Calculated properties

r2SCAN+rVV10 gives the reaction O-HfCl3* + MeNH2 → O-HfCl2(NHMe)* + HCl (co-reactant's ligand exchange; following O-H* + HfCl4 → O-HfCl3* + HCl; the grafted Hf is bonded to one O and one OH of the surface) on hydroxylated α-cristobalite SiO2(101) with 4.9 single silanols per nm² (1.63 nm² slab cell) (remark: the saddle may be that of another motion) a Bader charge of the reacting Hf atom at the transition state of 2.54 e, a Bader charge of the reacting Cl atom at the transition state of -0.30 e, a Bader charge of the reacting N atom at the transition state of -1.32 e and a Bader charge of the reacting H atom at the transition state of 0.32 e. r2SCAN+rVV10 gives the ligand transfer F* + SiCl4 → Cl* + SiFCl3, which hands Cl to a top Hf atom (originally bonded to 5 F and 1 O) on amorphous HfO2 film surface carrying 6.7 fluorine atoms per nm² (lateral cell area of 1.19 nm²) (remark: one patch of a glass that a learned potential made; the surface is metastable, as it has a lower form) a Bader charge of the reacting Hf atom at the transition state of 2.79 e, a Bader charge of the reacting F atom at the transition state of -0.85 e, a Bader charge of the reacting Si atom at the transition state of 3.04 e and a Bader charge of the reacting Cl atom at the transition state of -0.69 e.